Calculated properties

r2SCAN-D4//ωB97X-D3(BJ) gives gaseous pyridazine (remark: this method's mean absolute error is over its lab check's limit; more diffuse functions might bind the anion more; the ion is at best metastable; a dipole-bound anion wouldn't show in this basis) an electron affinity (adiabatic) of 0.08 eV.
r2SCAN gives P21/c Hf₀.₅Zr₀.₅O₂ with 12.5% of the cations replaced by La and 12.5% by Ta (stress-free, Hf₁₂Zr₁₂La₄Ta₄O₆₄ SQS supercell, one configuration) an εr^S (static, mean) of 22.1, a lowest principal clamped static permittivity ε^S of 17.4, an intermediate principal static dielectric constant at constant strain of 23.3 and a largest principal static εr at constant strain of 25.6.
r2SCAN ΔSCF on r2SCAN+rVV10 geometries gives an N atom (in C4H12NSi; bonded to 2 C and Si; accepting an H bond from O) of the adsorbed product of the step O-H* + SiH2(NEt2)2 → O-SiH2(NEt2)* + HNEt2 on low-cristobalite SiO₂ (101) facet terminated by single silanols at 4.9/nm² (0.61 nm⁻² coverage) (remark: its lab check passed, but had no case like this; the product may have lower forms) a N 1s core-electron binding energy (CEBE) from the adsorbate-free substrate's vacuum level on a scale anchored to one measured line of 404.42 eV.
r2SCAN+rVV10 predicts that HfO₂:Mg (3.12 cat%) in the monoclinic P21/c phase with compensating V_O on 1.56% of sites (on a (111) polar-phase template at -3% epitaxial strain, in its own energetically favored orientation, one Hf₃₁MgO₆₃ quasirandom configuration) (remark: the monoclinic phase is strongly distorted) has a volume per cation site of 33.67 Å^3 and an in-plane film stress, averaged over the two in-plane directions (tensile > 0) of -5.7 GPa.
ωB97M-V without VV10//ωB97X-D3(BJ) predicts that gaseous ZrF4(PMe3) (name: tetrafluoro(trimethylphosphine)zirconium) (remark: not checked against measurements) has an average static electronic dipole polarizability of 14.9 Å^3.
r2SCAN+rVV10 predicts that Zn/Ta co-substituted wurtzite AlN with cation-site fractions of 8.33% Zn and 4.17% Ta (stress-free, Al₄₂Zn₄Ta₂N₄₈ SQS supercell, one configuration) has a mean Z*⊥(Al), perpendicular to c of 2.58 e, an average Born effective charge of Al along the c axis of 2.73 e, a mean Z*⊥(Zn), perpendicular to c of 1.77 e, an average Born effective charge of Zn along the c axis of 1.88 e, a mean Z*⊥(Ta), perpendicular to c of 3.64 e and an average Born effective charge of Ta along the c axis of 4.17 e.
r2SCAN + T-matrix and Boltzmann transport gives interstitial Fe in cubic aluminum arsenide (neutral charge state, spin magnetic moment 2 μB) (remark: this method missed its lab check; leaves out scattering by the defect's spin or reorientation) a lattice thermal conductivity κL (300 K, 1e17 defects/cm³) of 100 W/m-K, a phonon thermal conductivity at 300 K and a defect density of 1 × 10¹⁸ cm⁻³ of 99.0 W/m-K, a lattice thermal conductivity (LTC) with 1 × 10^19 defects/cm^3 at T = 300 K of 87.9 W/m-K, a lattice contribution to the thermal conductivity at 300 K with 1 × 10²⁰ defects per cm³ of 50.4 W/m-K and a 300 K lattice thermal conductivity at a defect density of 1E21 cm-3 of 19.1 W/m-K.
LDA gives the perovskite phase of LaAlO₃ (stress-free, space group Imma, pseudocubic axes a ≤ b ≤ c) (remark: this method missed its lab check) a cell parameter a of 3.740 Å, a b-axis length of 3.753 Å, a c lattice parameter of 3.753 Å and a volume per f.u. of 52.67 Å^3.
LDA predicts that Sc-doped Pbcn HfO₂ (6.25 cat.% Sc) with compensating O vacancies on 1.56% of O sites (on a (001) polar-phase template at -3% epitaxial strain, in its own energetically favored orientation, one Hf₃₀Sc₂O₆₃ quasirandom configuration) (remark: not checked against measurements) has a ΔE relative to the polar Pca2_1 film of 73.8 meV per formula unit.
PBEsol gives In-substituted polar orthorhombic ZrO₂ with In on 6.25% of cation sites and 1.56% of the O sites vacant to compensate it ((001) layer strained biaxially by -2%, random alloy modelled by a single Zr₃₀In₂O₆₃ SQS, no domain walls, long axis as 1 and polarization direction as 3, fluorite taken as the nonpolar reference) (remark: not checked against measurements; functionals disagree widely) a piezoelectric constant e33 of -0.67 C m⁻².
RPBE ΔSCF on r2SCAN+rVV10 geometries predicts that a surface Mo atom (bonded to 10 Mo, and to 2 C of the adsorbate; level with the adsorbate-free surface's top heavy atom; one of 3 alike) beside intact adsorbed benzaldehyde on pristine Mo(110) (0.89 nm⁻² coverage) (remark: its lab check passed, but had no case like this) has a Mo 3d5/2 core-level binding energy relative to EF (calibrated against one experimental peak) of 227.81 eV and a Mo 3d5/2 relative binding energy (substrate line set to zero) of -0.09 eV.
rev-vdW-DF2 on r2SCAN+rVV10 geometries predicts that one Mo atom on free-standing monolayer h-BN with a single B vacancy, at 4% biaxial tension (remark: not checked against measurements; leaving the opening costs more) has an Eb for penetration through the sheet, from the landing site of 1.00 eV.
HSE06 on r2SCAN geometries predicts that SiGe (F-43m) with Sb on 1.56% of the Si sites (3.7×10²⁰ cm⁻³) (ordered alloy, periodic array of neutral dopants, at the undoped r2SCAN lattice, no spin-orbit coupling) (remark: not checked against measurements) has a free electrons per dopant of 1 and a theoretical undoped band-gap energy Eg0 of 1.092 eV.
rev-vdW-DF2 gives the elementary step C₂H₅* → CH₃* + CH₂* over (Ni,Si)-terminated NiSi(010) indexed with b < a < c a length of the breaking C-C bond at the TS of 2.10 Å, a rigid-slab imaginary frequency at the first-order saddle point, given as a positive number of 413 cm^-1, a q_Bader(ads) at the TS of -0.76 e and a zero-point vibrational energy correction to the forward reaction barrier of -0.09 eV.
DD-PBE0 on HSE06 geometries predicts that the divacancy (Va_Ge–Va_Ge) in diamond-cubic germanium (at the measured lattice, charge -2, spin 1, about C2h symmetry, nucleus: Ge with 3 Ge at 2.48 to 2.52 Å, with the most spin, mean of 4 alike) (remark: the ground state is unsure; probably depends on the cell's size; the isotropic part lacks core polarization) has a ⁷³Ge isotropic HF parameter a of -46.8 MHz and a b(⁷³Ge) (hyperfine tensor with A∥ = a + 2b) of -2.40 MHz.
RPBE on r2SCAN+rVV10 geometries predicts that a shorted metal-ferroelectric-metal structure of Pca2_1 ZrO₂(001) with Rh(111) as top and bottom electrodes (single-domain film of 8 cation layers, sharp interfaces, fcc Rh electrodes strained to the film lattice, P relative to cubic fluorite) (remark: the same calculation in r2SCAN+rVV10 missed its lab check; includes any change in the interface's bonding) has an electron barrier with polarization pointing away from the electrode minus that with it pointing toward the electrode of -0.35 eV.